Simulation summary

| formula | symmetry | theory | remark | result | experiment |
|---|---|---|---|---|---|
| cubic ScRb3F6 | Fm-3m | PBE0 | - | calculated smallest valence-to-conduction band separation at the same k-point 8.95 eV; crystal density 3.40 g/cm3; formation energy with respect to competing phases 29 meV per atom | - |
| orthorhombic WYN3 | P212121 | r²SCAN | - | magnetic moment per atom 0.00 μB/atom | - |
| orthorhombic AlZn2LiS4 | Pmn21 | r²SCAN | - | formation enthalpy -1.22 eV per atom | - |
| cubic HfEuO3 | Pm-3m | r²SCAN+rVV10 | - | maximum magnetic moment on an individual atom 6.88 μ_B; saturation magnetization 1.18 T; FM stabilisation energy against the most favourable competing order 3 meV per magnetic atom | - |
| monoclinic AlLiSiO4 | Pc | HSE | - | calculated smallest valence-to-conduction band separation at the same k-point 6.99 eV; crystal density 2.58 g/cm3; formation energy with respect to competing phases 44 meV per atom | AlLiSiO4 (eucryptite): density = 2.67 g/cm³ (specific gravity) |
| CuTcF6 | P-1 | r²SCAN | - | cell volume per atom 12.5 Å3/atom | - |
| BiAu3I4Br2 | P-1 | r²SCAN+rVV10 | - | cell volume per atom 35.4 Å3/atom | - |
| triclinic ReNiCs2O6 | P-1 | r²SCAN+U | the magnetic order is undecided | magnetic moment per atom 0.10 μB/atom | - |
| monoclinic Zn3Se3·8H2O | P21 | r²SCAN+rVV10 | - | crystal density 2.94 g/cm3; formation energy with respect to competing phases 22 meV per atom; cohesive energy of the solid 3.44 eV per atom | - |
| orthorhombic BeRb2O2 | Ibam | r²SCAN | - | crystal density 4.14 g/cm3; formation energy with respect to competing phases 91 meV per atom; cohesive energy of the solid 4.06 eV per atom | - |
| monoclinic NaK2As7 | Cc | HSE | - | calculated bandgap 2.04 eV | - |
| hexagonal VBaO3 | P63/mmc | GGA-PBE | - | crystal density 5.61 g/cm3; formation energy with respect to competing phases 138 meV per atom; cohesive energy of the solid 5.97 eV per atom; D(EF) 0.67 per eV per atom | - |